DFT results

At the r²SCAN + spin-orbit coupling level, orthorhombic SrFe$_{2}$Ga$_{3}$ (space group Cmcm) shows a Fe orbital moment for magnetization along the c axis of 0.066 μB and a Fe orbital magnetic moment (spin quantization axis along a) of 0.057 μB. According to r2SCAN meta-GGA, tetragonal Zr$_{4}$CuAl (space group I422) has an interstitial electron count per f.u. of 0.14. At the DD-RSH-CAM level, Sb on Te's site in Bi2Te2O5(TeO3)2 (space group P21/c) (site 4e at 0.18 0.64 0.07) shows a transition level (+/-) above E$_{v}$ of 2.30 eV and a transition level (+/-) below E$_{c}$ of 2.53 eV. At the r²SCAN + spin-orbit coupling level, orthorhombic MnNi$_{4}$Pt$_{5}$ (space group Pmmm) shows a Mn orbital moment for magnetization along the b axis of 0.035 μB and a Mn orbital moment for magnetization along the c axis of 0.048 μB.